Computed values

At the r2SCAN level, Li₃Mn₂SnP (lithium manganese tin phosphide) (space group No. 99) shows a formation enthalpy of -0.5 eV/atom. At the PBE level, glaserite-type K₃YV₂O₈ shows a density of 3.04 g/cc, an E_compound − E_competing phases of -28 meV per atom and a cohesive energy of 5.63 eV/atom. At the r2SCAN level, KRhTe2 (space group R-3m) shows a shear modulus of 25 GPa and a Young's modulus of 63 GPa. According to r²SCANh, ThO(TeO₃) (space group No. 11) has a theoretical Eg^dir of 4.25 eV, a density of 6.20 g/cc and an E_compound − E_competing phases of 119 meV per atom. At the r2SCAN level, Y₃UN₄ (yttrium uranium nitride) (space group No. 139) shows a magnetic moment per atom of 0.2 μB/atom. According to HSE06, K₂Ca₃Ge₈ (potassium calcium germanide) (space group No. 166) has a theoretical band gap of 1.2 eV. According to r2SCAN, GdNi5 (space group P6/mmm) has a density of 9.35 g/cc, an E_compound − E_competing phases of -37 meV per atom, a cohesive energy of 4.82 eV/atom and a N(EF) of 0.71 per eV per atom. As measured, it has a density of 9.07 g/cm³ (CaCu5 type, X-ray density from lattice constants). According to PBE, GdTe (space group Fm-3m) has a density of 7.73 g/cc, a cohesive energy of 4.49 eV/atom and a N(EF) of 1.23 per eV per atom. According to r2SCAN, Rb2NiF6 (space group P-3m1) has a magnetic moment per atom of 0.0 μB/atom. According to the Bethe-Salpeter equation (on r²SCAN's bands), Lu₂HgF₈ (lutetium mercury fluoride) (space group No. 8) has an Eb^BSE (lowest singlet exciton) of 1.196 eV, an E(first non-dark singlet) − E(S1) of 0.000 meV and a singlet–triplet exchange splitting of the lowest exciton of 843.1 meV. At the r2SCAN level, LaAgAs₂ (lanthanum silver arsenide) (space group No. 129) shows an atomic volume of 23 Å³/atom. At the PBEsol against the same mixture level, Rh₂CuSi (rhodium copper silicide) (space group No. 225) (compare: mixture) shows an energy above the competing phase assemblage at the GGA-PBEsol level of 1 meV per atom. At the r2SCAN level, Cs₂TlGdO₄ (cesium thallium gadolinium oxide) (space group No. 166) shows a largest local moment of 6.87 μB, a saturation magnetisation μ_0M_s of 0.00 T and an energetic preference for ferromagnetism over the lowest-lying alternative ordering of -4 meV per magnetic atom. At the r²SCAN+rVV10 level, KNbCl₆ (potassium niobium chloride) (space group No. 146) shows a magnetic moment per atom of 0.0 μB/atom. According to r2SCAN, Na₂MnO₂ (sodium manganese oxide) (space group No. 2) has an atomic volume of 14 Å³/atom. According to PBE, cubic Laves phase HfCo₂ has a magnetic moment per atom of 0.4 μB/atom. According to r2SCAN, CaRhBi (space group P-62m) has a magnetic moment per atom of 0.0 μB/atom. According to diffusion Monte Carlo on cohesion (with LDA's fixed nodes), BaSe₃ (barium selenide) (space group No. 113) has a DMC atomization energy per atom of 3.64 eV/atom. According to r²SCAN+rVV10, intermetallic LuYBi₂ (space group No. 166) has an atomic volume of 30 Å³/atom. At the r²SCAN+rVV10 level, NaSnN (space group P63mc) shows a density of 4.96 g/cc and a cohesive energy of 3.34 eV/atom. At the r2SCAN level, Mg2CuGa3 (space group P63/mmc) shows a formation enthalpy of -0.1 eV/atom. At the PBE level, intermetallic NaEuAu₂ (space group No. 63) shows an atomic volume of 25 Å³/atom. According to HSE06, BaCdO₂ (barium cadmium oxide) (space group No. 62) has a magnetic moment per atom of 0.0 μB/atom. At the r²SCAN+U level, FeSc₂AlO₆ (iron scandium aluminum oxide) (space group No. 31) shows a density of 4.15 g/cc and an E_compound − E_competing phases of 30 meV per atom.